DFT results

Task: estimate the DFT-PBEsol result for orthorhombic CdCl2 (No. 58) (at the lattice parameters of CaCl2) (remark: doubtful).
Answer: longitudinal speed of sound in a polycrystal 2.683 km/s

In the lab, OSr (Fm-3m) shows a longitudinal speed of sound of 5.771 km/s (rock salt, single crystal, 298 K, Hill average from single-crystal constants, ultrasonic pulse), a transverse speed of sound of 3.43 km/s (rock salt, polycrystal) and a Debye temperature of 437.8 K (rock salt, 298 K, from elastic constants, Hill average of single-crystal elastic constants, ultrasonic pulse).
Task: estimate the PBE+D3(BJ) result for rock-salt OSr.
Answer: longitudinal speed of sound in a polycrystal 5.802 km/s, transverse speed of sound in a polycrystal 3.428 km/s and elastic Debye temperature 438.3 K